TcCuF$_{6}$ (R-3, No. 148), under biaxial strain of -1.5% in the (0001) plane by DFT (PBEsol) -> energy relative to the unstrained structure 1.217 meV atom⁻¹, average in-plane stress (σ$_{xx}$ + σ$_{yy}$)/2 (tensile > 0) -0.662 GPa
Sc6IrCo5 (Cmmm), +4.5% uniaxial strain along [001], other dimensions held by r2SCAN meta-GGA (remark: doubtful) -> energy relative to the unstrained structure 18.92 meV atom⁻¹, σ (uniaxial, tension positive) 8.041 GPa
C$_{11}$H$_{17}$NO$_{3}$ (P1, No. 1), -0.75% uniaxial strain parallel to [001] by rVV10 -> energy relative to the unstrained structure -0.021 meV atom⁻¹, σ (uniaxial, tension positive) -0.142 GPa
CaMg$_{2}$Ir (Cmcm, No. 63), under biaxial strain of -0.5% in the (001) plane by PET-OMAD-S (machine-learned potential) -> energy relative to the unstrained structure 0.336 meV atom⁻¹, average in-plane stress (σ$_{xx}$ + σ$_{yy}$)/2 (tensile > 0) -0.478 GPa